Task: estimate the r2SCAN on HSE06 geometries result for interstitial O next to interstitial O in HfO2 in Pca21 (charge -1, spin 1/2, about C1 symmetry, nucleus: O with 1 O at 2.01 Å and 3 Hf at 2.05 to 2.47 Å, part of the defect and with the most spin) (remark: this charge is never the stable one; the electron may be partly the host's own).
Answer: quadrupole coupling eQVzz/h of ¹⁷O -7.51 MHz and net spin on the atom (in its Voronoi cell) 0.517 electrons

Task: estimate the r2SCAN-D4/SMD//B3LYP-D4 result for the conversion of SiHF$_{2}$(SiH$_{3}$) and HOCl to HCl and SiF$_{2}$(OH)(SiH$_{3}$) in an aqueous medium (1 mol dm⁻³ in pure water, undissociated forms, no explicit solvent) (remark: checked against only a few measurements).
Answer: Gibbs energy of reaction at 25 °C -370.4 kJ/mol

Q: What does r2SCAN give for N substituting for O near the interface of Al$_{2}$O$_{3}$ on GaN(0001) (depth 0.8 Å in the amorphous Al$_{2}$O$_{3}$ from interface 1 (Ga-polar (0001) GaN/a-Al$_{2}$O$_{3}$), site with 2 Al and 1 Ga neighbours) (remark: one site in one model; shallow levels aren't counted)?
A: The stable charge with the Fermi level at the VBM of GaN is 1 e and the stable charge with the Fermi level at the CBM of GaN is -1 e.

Q: What does HSE06 ΔSCF on r2SCAN geometries give for an O atom (of a hydroxyl; neighbours Zn at 1.90 Å (which has 4 O), Zn at 1.95 Å (4 O), Zn at 2.03 Å (5 O); H at 1.032 Å; 1.03 Å from the defect) at interstitial H (charge +1; as a hydroxyl; nearest metals Zn at 2.3 Å, Zn at 2.4 Å, Zn at 2.5 Å, Ga at 2.6 Å and In at 2.9 Å) in InGaZnO$_{4}$ quenched into the amorphous state at 3 K ps⁻¹ (remark: a learned potential made the glass; includes a lasting rearrangement of the glass; without the cell's charged background, about 0.2 eV higher per unit of positive charge)?
A: The core-level O 1s binding-energy shift (relative to its element's mean in the defect-free film) is 1.07 eV.

Task: estimate the DD-PBE0 on HSE06 geometries result for Os on Ga's site in zinc-blende GaP in F-43m (charge 0, spin 1/2, about C3v symmetry, nucleus: P with 4 Ga at 2.36 Å, 6.0 Å from the atom with the most spin, mean of 3 alike) (remark: the isotropic part lacks core polarization).
Answer: isotropic ³¹P hyperfine coupling a 62.7 MHz and axial ³¹P hyperfine coupling b (A∥ = a + 2b) 6.26 MHz

Q: What does optB88-vdW on rev-vdW-DF2 geometries give for an ordered monolayer of the phosphonic acid C11H23O3P (R-PO(OH)2 → RPO3H* + ½ H2, R = undec-10-enyl) on clean TiN(100) surface (areal density 3.2 nm⁻², 2-molecule supercell) (remark: not checked against measurements; noisy by about 0.05 eV)?
A: The work function of the uncoated surface is 3.19 eV.

Task: estimate the harmonic transition-state theory on RPBE//rev-vdW-DF2 result for the reaction Sc(acac)3* → Sc(CH3C(O)CHC(CH2)O)(acac)2* + H* on Al/Sc-terminated Al3Sc(111) precovered with 3.4 C2H5 per nm² (2.03 nm² cell, acac: acetylacetonate) (remark: any barrier to entering the layer is left out; may be too fast, as any rise to the separated fragments isn't counted).
Answer: log10 of the reaction probability per collision from the gas (300 °C, if the layer doesn't block it) -44.8

Q: What does DD-PBE0 on HSE06 geometries give for the point defect $\mathrm{Zn_{Al}}$ in AlN (aluminium nitride) (charge +1, spin 1, about Cs symmetry, nucleus: Al with 4 N at 1.87 to 1.90 Å, 1.9 Å from the atom with the most spin, mean of 2 alike)?
A: The quadrupole coupling eQVzz/h of ²⁷Al is 3.91 MHz and the net spin on the atom (in its Voronoi cell) is -0.002 electrons.

Q: What does ωB97M-V/SMD//B3LYP-D4 give for H$_{3}$PO$_{4}$-induced splitting of MoO$_{2}$(OH)-OMoO$_{2}$OH (MoO$_{3}$ model cluster) at its Mo–O bond under aqueous conditions (microsolvated by 2 extra waters, 1 mol/L etchant, metal binds the entering ligand first) (remark: this method missed its lab check; includes the metal's uptake of water; the metal may hold too few waters; forms with a further bridge, which can be much lower, were left out)?
A: The Gibbs energy of the product complex relative to the separated reactants (25 °C) is -1.0 kJ/mol.

Task: estimate the PBE0-D3(BJ)//ωB97X-D3(BJ) result for the gas-phase abstraction AlCl3 + GeH3 → AlCl2 + GeH3Cl (remark: the same calculation in ωB97M-V missed its lab check on activation energies; the saddle lies below the separated products).
Answer: activation enthalpy at 298 K (from separated reactants, doublet path) 52.4 kJ/mol

Task: estimate the r2SCAN with a full core hole result for an O atom (neighbours Zn at 1.91 Å (which has 4 O), In at 2.07 Å (5 O), In at 2.15 Å (4 O); 3.46 Å from the defect) at an O vacancy (charge 0; the missing O was bonded to 3 In and 1 Zn; nearest metals In at 1.9 Å, In at 2.2 Å, Zn at 2.5 Å, In at 2.6 Å and Ga at 3.2 Å) in amorphous InGaZnO_x (In/Ga/Zn molar ratio 4/1/1) (spectral broadening 1 eV, measured ZnO peak used as the energy calibration standard) (remark: not checked against measurements; a learned potential made the glass).
Answer: peak cross-section of the O K-edge absorption (1st of 3 peaks) 0.93 Mb, peak cross-section of the O K-edge absorption (2nd of 3 peaks) 0.84 Mb and peak cross-section of the O K-edge absorption (3rd of 3 peaks) 0.51 Mb

Q: What does RPBE//rev-vdW-DF2 give for the loss of one H atom from adsorbed CH$_{3}$OH to the Mo(110) surface, leaving CH$_{2}$OH* and H*, at an iodine precoverage of 6.2 atoms per nm² (surface cell area 1.12 nm²)?
A: The reverse activation barrier from the separately adsorbed products is 0.94 eV, the energy of the transition state relative to the gas-phase reactant is 1.72 eV and the energy of the transition state less that on the clean surface, both relative to the gas is 1.09 eV.

Q: What does transition-state theory on HSE06//r2SCAN+rVV10 with r2SCAN+rVV10's prefactor give for a single Si adatom on bare InP(110) (remark: the same calculation in r2SCAN+rVV10 missed its lab check on barriers; the adatom is metastable, as it's lower once it enters or rearranges the surface)?
A: The rate per path of hopping in the easiest direction (25 °C) is 160000 s⁻¹, the rate per path of hopping in the easiest direction (100 °C) is 5.2e+06 s⁻¹, the rate per path of hopping in the easiest direction (250 °C) is 2.9e+08 s⁻¹ and the rate per path of hopping in the easiest direction (400 °C) is 2.6e+09 s⁻¹.

Task: estimate the r2SCAN+rVV10 on r2SCAN geometries result for the recoil ejection of O from the surface of O/Ge(100) at a coverage of 3.1 nm⁻² (substrate initially bare with p(2×2) buckled dimers) (primary knock-on atom O, 0.13 Å deeper than the outermost atom, 2 O–Ge bonds to the slab, directed along the normal toward vacuum, 1.28 nm² cell, 0 K) (remark: the same calculation in r2SCAN missed its lab check on differences between elements' cohesive energies).
Answer: frozen-atom removal energy (to take neutral O far away with every atom frozen) 6.91 eV

Q: What does r2SCAN give for Ge at the (21-31) twin boundary in hcp Ru (substituting for Ru 1.4 Å from the boundary plane, one solute atom per 0.93 nm²) (remark: this method missed its lab check)?
A: The segregation energy from a substitutional site in bulk Ru (negative if bound) is -0.71 eV.

Task: estimate the PBEsol on HSE06 geometries result for a $\mathrm{Mg_{Hf}}$-$\mathrm{Sr_{Hf}}$ pair in HfZrO$_{4}$ (hafnium zirconate) in Pc, No. 7 (polar orthorhombic phase, Hf and Zr in alternate (001) planes, charge -1, spin 1/2, about C1 symmetry, nucleus: O with 2 Zr at 2.11 to 2.22 Å, 1 Hf at 2.18 Å, 1 Mg at 2.24 Å and 1 O at 2.40 Å, 3.14 Å from the atom with the most spin) (remark: this charge is never the stable one).
Answer: isotropic ¹⁷O hyperfine coupling a -15.7 MHz, axial ¹⁷O hyperfine coupling b (A∥ = a + 2b) -16.5 MHz and net spin on the atom (in its Voronoi cell) 0.104 electrons